Relaxed structures from a DFT study of N on O's site next to Si on Zr's site in ZrO2 (P21/c); on the O site with 3 Zr at a mean 2.09 Å

They can include metastable forms, forms that only their symmetry keeps from distorting, and reference structures, such as a clean host or a free molecule. Many lattices were held, and may come from another functional. Learned potentials proposed many of the starting structures, and made any amorphous part.

A supercell with the defect (1 N, 95 O, 1 Si and 47 Zr atoms, charge +2, net moment 1 μB), relaxed in HSE06:
144
Lattice="-4.2917 -10.4497 -5.2508 4.2917 -10.4497 5.2508 -11.1685 5.2249 5.2802" pbc="T T T"
Zr -3.364 -10.187 -3.726
O -4.945 -9.128 -2.754
O -4.443 -11.784 -2.494
O -4.509 -6.608 -2.517
O -2.603 -9.519 -1.855
O -2.788 -4.256 -1.883
O -2.618 -14.792 -1.837
O -7.77 -9.553 -1.794
Zr -6.108 -5.512 -1.557
Zr -6.06 -10.652 -1.5
Zr -3.801 -13.296 -1.074
Zr -8.995 -8.068 -1.081
Zr -3.82 -8.06 -1.1
O -2.097 -17.412 -0.807
O -7.238 -12.161 -0.778
O -2.099 -12.159 -0.777
O -7.29 -6.954 -0.767
O -12.457 -6.912 -0.753
O -2.137 -6.897 -0.765
O -5.148 -3.904 -0.352
O -0.22 -14.403 -0.157
N -2.94 -2.567 -0.207
O -0.174 -19.582 -0.136
O -5.382 -14.407 -0.111
O -10.56 -9.174 -0.099
O -5.365 -9.176 -0.11
O -0.22 -9.163 -0.129
O -10.545 -3.951 -0.098
O -0.279 -3.932 -0.119
O -4.901 -11.719 0.144
O -4.974 -6.49 0.122
O -10.104 -6.5 0.151
O -3.045 -13.979 0.788
O -8.207 -8.755 0.799
O -3.03 -8.743 0.799
O -8.167 -3.572 0.763
O -13.33 -3.492 0.819
O -2.99 -3.421 0.847
Zr -1.34 -18.08 1.088
Zr -1.355 -12.868 1.098
Zr -6.48 -12.832 1.116
Zr -11.664 -7.612 1.132
Zr -6.512 -7.645 1.115
Zr -1.326 -7.639 1.102
Zr -11.625 -2.378 1.144
Zr -6.514 -2.34 1.121
Zr -1.234 -2.365 1.23
Zr 0.921 -15.491 1.437
Zr -4.269 -15.464 1.531
Zr -9.398 -10.227 1.545
Zr 0.965 -10.246 1.536
Zr -4.278 -5.079 1.52
Zr -9.395 -5.002 1.541
Zr 0.91 -5.017 1.521
Zr -4.204 -10.242 1.556
Zr -4.245 0.236 1.556
O -2.556 -16.602 1.831
O -2.534 -6.099 1.815
O -7.693 -11.363 1.87
O -2.447 -11.345 1.872
O -7.714 -6.17 1.882
O -12.869 -6.119 1.867
O -7.736 -0.932 1.899
O -2.507 -0.89 1.851
O -0.69 -14.443 2.428
O -5.792 -3.903 2.41
O -5.816 -14.335 2.52
O -0.592 -9.204 2.509
O -10.967 -9.112 2.515
O -5.78 -9.11 2.519
O -10.951 -3.874 2.53
O -0.642 -3.888 2.534
O -5.82 1.335 2.524
O -5.339 -6.558 2.736
O -0.23 -6.608 2.744
O -5.366 -17.022 2.764
O -10.512 -11.808 2.756
O -5.345 -11.791 2.766
O -10.539 -6.561 2.798
O -10.545 -1.325 2.801
O -5.377 -1.35 2.814
O -0.194 -12.172 2.974
O -8.634 -14.761 3.416
O -3.47 -14.783 3.404
O -8.61 -9.518 3.416
O -8.611 -4.29 3.413
O -3.464 -4.308 3.362
O -8.649 0.911 3.44
O 1.691 -9.653 3.491
O -3.451 -9.572 3.451
Si 0.213 -13.649 3.749
Zr -12.081 -10.678 3.737
Zr -6.903 -10.659 3.738
Zr -1.774 -5.452 3.735
Zr -6.928 -5.442 3.73
Zr -6.932 -15.895 3.75
Zr -1.75 -10.714 3.806
Zr -12.08 -5.443 3.769
Zr -12.117 -0.202 3.767
Zr -6.927 -0.223 3.762
Zr -4.65 -2.831 4.139
Zr -4.681 -13.305 4.164
Zr -9.773 -13.242 4.173
Zr -9.823 -8.061 4.168
Zr -4.658 -8.071 4.166
Zr 0.478 -8.072 4.162
Zr -9.84 -2.832 4.167
Zr -9.839 2.385 4.154
O -3.002 -12.172 4.48
O -8.119 -12.115 4.517
O -8.162 -6.866 4.544
O -2.98 -6.919 4.47
O -8.145 -1.701 4.515
O -6.238 -9.173 5.149
O -1.092 -9.108 5.122
O -6.221 -3.945 5.105
O -11.151 3.991 5.294
O -10.942 -11.72 5.373
O -5.782 -11.719 5.409
O -5.788 -6.497 5.365
O -0.628 -6.49 5.372
O -10.957 -1.26 5.399
O -5.792 -1.263 5.397
O -0.817 -11.556 5.519
O -10.95 -6.489 5.48
O -9.038 -8.775 6.026
O 1.249 -8.739 6.049
O -3.888 -3.516 6.028
O -3.905 -8.743 6.059
O -9.034 -3.579 6.078
O -9.118 1.742 6.07
Zr -7.338 -2.372 6.345
Zr -7.347 -7.626 6.365
Zr -2.185 -7.628 6.357
Zr -5.051 -5.019 6.747
Zr -5.116 -10.221 6.803
O -8.563 -11.336 7.149
O -3.383 -6.121 7.095
O -8.559 -0.908 7.098
O -8.593 -6.253 7.28
O -6.702 -9.106 7.786
O -6.672 -3.903 7.753
O -6.174 -6.559 7.982
Zr -7.649 -5.295 8.904
